{"compound": "rhombohedral In2CrVO6", "space_group": "R3", "method": "r2SCAN+U", "DOS effective mass m_d* of the conduction band [m_e]": 0.69, "effective density of states in the conduction band at 300 K [cm^-3]": 1.5e+19, "separation between the lowest conduction band and the next one of the same spin [eV]": 0.30, "exchange splitting between the conduction band minima of the two spin channels [eV]": 0.18, "m_h [m_e]": 7.3, "hole DOS mass m_dh [m_e]": 14}
{"compound": "monoclinic CaCuO2", "space_group": "P2_1/c", "method": "r²SCAN", "magnetic moment per atom [μB per atom]": 0.0}
{"compound": "BaMg4GeSi2", "space_group": "P4/mmm", "method": "r²SCAN", "bulk modulus K [GPa]": 54}
{"compound": "orthorhombic Rh3Pt3B2", "space_group": "Cmcm", "method": "r²SCAN", "bandgap calculated with spin–orbit coupling (SOC) [eV]": 0.00}
{"compound": "rhombohedral CaCr4O8", "space_group": "R-3m", "method": "r2SCAN+U", "Ca 3d PDOS at E_F (states/eV/Ca atom)": 0.014, "Cr 3d PDOS at E_F (states/eV/Cr atom)": 0.61, "O 2p PDOS at E_F (states/eV/O atom)": 0.19}
{"compound": "monoclinic Ag2P7", "space_group": "C2/m", "method": "r²SCAN", "DOS effective mass m_d* of the conduction band [m_e]": 0.65, "effective density of states in the conduction band at 300 K [cm^-3]": 1.3e+19, "energy separation between the two lowest conduction bands [eV]": 0.08, "m_h [m_e]": 1.0, "hole DOS mass m_dh [m_e]": 2.2, "valence band effective density of states N_v at 300 K [cm^-3]": 8.1e+19}
{"compound": "tetragonal Ta3NbMn2", "space_group": "P4/mmm", "method": "r²SCAN", "Mn quadrupolar coupling magnitude [MHz]": 15.9, "highest zero-field quadrupole resonance frequency of the Mn nuclei [MHz]": 4.76}
{"compound": "tetragonal CsBa2Ni2H11", "space_group": "I4/mmm", "method": "r²SCAN", "Ba quadrupolar coupling magnitude [MHz]": 5.25, "highest zero-field quadrupole resonance frequency of the Ba nuclei [MHz]": 2.62, "V_zz(Ni) [×10²¹ V/m²]": -4.62, "EFG asymmetry parameter η at the Ni site": 0.00, "Ni quadrupolar coupling magnitude [MHz]": 18.1, "highest zero-field quadrupole resonance frequency of the Ni nuclei [MHz]": 9.05}
{"compound": "monoclinic La3Pd7Sb4", "space_group": "C2/m", "method": "r²SCAN", "elastic stiffness C44 [GPa]": 47.0, "elastic stiffness C55 [GPa]": 26.3, "elastic stiffness C66 [GPa]": 37.8, "elastic stiffness C15 [GPa]": -6.2, "elastic stiffness C25 [GPa]": -2.5, "elastic stiffness C35 [GPa]": 5.8}
{"compound": "tetragonal Y2PdGa", "space_group": "P4/mmm", "method": "r²SCAN", "DOS at E_F [per eV per atom]": 0.54}
{"compound": "tetragonal Tl2CuCdCl6", "space_group": "I4/m", "method": "r2SCAN+rVV10", "magnitude of the Cu spin magnetic moment with spin-orbit coupling [μB]": 0.56}
{"compound": "monoclinic Ti3C2", "space_group": "C2/m", "method": "r²SCAN", "3d orbital population per Ti atom (occupied states)": 2.8, "occupied Ti 3d band center relative to the Fermi level [eV]": -2.38, "2p orbital population per C atom (occupied states)": 3.4, "occupied C 2p band center relative to the Fermi level [eV]": -3.31}
{"compound": "orthorhombic Ti2NbP", "space_group": "Pnma", "method": "r²SCAN", "ε_1 at 633 nm": 2.4, "imaginary relative permittivity (2nk) at 633 nm": 26}
{"compound": "ZrSnS3", "space_group": "P21/m", "method": "r2SCAN+rVV10", "effective hole mass along a direction 10° from the a axis [m_e]": 0.20, "valence-band hole effective mass at an angle of 10° to the reciprocal axis c* [m_e]": 1.0, "hole effective mass along [010] [m_e]": 1.2}
{"compound": "NaCdInF6", "space_group": "P42nm", "method": "r²SCAN", "enthalpy of formation [eV per atom]": -2.8}
{"compound": "orthorhombic Ag6AuGe", "space_group": "Amm2", "method": "r²SCAN", "interband ε_2 at 0.5 eV": 135, "interband ε_2 at 0.75 eV": 91, "interband ε_2 at 1 eV": 51, "interband ε_2 at 1.25 eV": 36, "interband ε_2 at 1.5 eV": 26, "interband ε_2 at 2 eV": 13}
{"compound": "rhombohedral AgZn6Ga", "space_group": "R-3", "method": "r²SCAN", "V_zz(Ga) [×10²¹ V/m²]": 5.54, "EFG asymmetry parameter η at the Ga site": 0.01, "Ga quadrupolar coupling magnitude [MHz]": 22.9, "highest zero-field quadrupole resonance frequency of the Ga nuclei [MHz]": 11.5}
{"compound": "monoclinic Rb3LiCu2Cl8", "space_group": "C2/m", "method": "r2SCAN+rVV10", "magnetic moment per atom [μB per atom]": 0.0}
{"compound": "orthorhombic neodymium scandate", "space_group": "Pnma", "method": "r²SCAN", "conduction-band effective mass [m_e]": 1.90}
{"compound": "tetragonal MgAgIn14", "space_group": "P4/mmm", "method": "r²SCAN", "Bader partial charge averaged over Mg sites [e]": 1.42, "Bader partial charge averaged over Ag sites [e]": -0.24, "Bader partial charge averaged over In sites [e]": -0.08}
{"compound": "rhombohedral EuZrP2", "space_group": "R-3m", "method": "r²SCAN", "magnetic moment per atom [μB per atom]": 0.0}
{"compound": "triclinic V2O3F3", "space_group": "P1", "method": "r2SCAN+U", "elastic stiffness C11 [GPa]": 87.3, "elastic stiffness C12 [GPa]": -33.8, "elastic stiffness C13 [GPa]": 20.1, "elastic stiffness C22 [GPa]": 83.6, "elastic stiffness C23 [GPa]": 30.7, "elastic stiffness C33 [GPa]": 138}
{"compound": "tetragonal Cu9Zn2Ga", "space_group": "P4/mmm", "method": "r²SCAN", "3d orbital population per Cu atom (occupied states)": 9.8, "occupied Cu 3d band center relative to the Fermi level [eV]": -3.28, "3d orbital population per Zn atom (occupied states)": 10, "occupied Zn 3d band center relative to the Fermi level [eV]": -7.71, "4s orbital population per Ga atom (occupied states)": 1.4, "occupied Ga 4s band center relative to the Fermi level [eV]": -7.11}
{"compound": "YSc5Pd4", "space_group": "P4/mmm", "method": "r²SCAN", "Bader partial charge averaged over Y sites [e]": 0.12, "Bader partial charge averaged over Sc sites [e]": 1.35, "Bader partial charge averaged over Pd sites [e]": -1.72}
{"compound": "tetragonal Y5Au4In", "space_group": "P4/mmm", "method": "r²SCAN", "ε_1 at 633 nm": -2.7, "imaginary relative permittivity (2nk) at 633 nm": 11}
{"compound": "orthorhombic Mg4InSn3", "space_group": "Pmmm", "method": "r²SCAN", "interband ε_2 at 3 eV": 15, "interband ε_2 at 5 eV": 2.0}
{"compound": "monoclinic C9H4CoN2O4", "space_group": "P2_1/c", "method": "r2SCAN+rVV10", "hole DOS mass m_dh [m_e]": 12, "valence band effective density of states N_v at 300 K [cm^-3]": 1.1e+21, "energy separation to the next valence band of the same spin [eV]": 0.00}
{"compound": "triclinic C15H15NSe2", "space_group": "P-1", "method": "r2SCAN+SOC", "hole-band spin splitting [meV]": 0.00, "valence-band spin-splitting constant [eV Å]": 0.00, "spin-orbit-induced spin splitting in the conduction band [meV]": 0.00, "CB spin-splitting coefficient α [eV Å]": 0.00}
{"compound": "monoclinic HfTa3N6", "space_group": "P2_1/m", "method": "r²SCAN", "ε_1 at 633 nm": 10, "imaginary relative permittivity (2nk) at 633 nm": 3.5}
{"compound": "orthorhombic Zr2CuAu", "space_group": "Pmma", "method": "r²SCAN", "Bader partial charge averaged over Cu sites [e]": -0.59, "Bader partial charge averaged over Au sites [e]": -1.22}
{"compound": "tetragonal Ca2Ag4Ga3Al", "space_group": "P-4m2", "method": "r²SCAN", "nearest-neighbour bond length d(Ag–Ga) [Å]": 2.55, "nearest-neighbour bond length d(Ag–Al) [Å]": 2.63, "nearest-neighbour bond length d(Ca–Ga) [Å]": 3.26}
{"compound": "hexagonal LaNiSi", "space_group": "P-6m2", "method": "r²SCAN", "plasma energy ħω_p [eV]": 4.12, "rms band velocity at the Fermi level [×10⁵ m/s]": 4.31, "ρλ [×10⁻¹⁶ Ω m²]": 13.8, "lowest free-carrier plasma energy [eV]": 2.08, "maximum plasma energy ħω_p [eV]": 4.82, "electrical resistivity times electron mean free path (ρ·λ) for transport along the best axis [×10⁻¹⁶ Ω m²]": 10.5}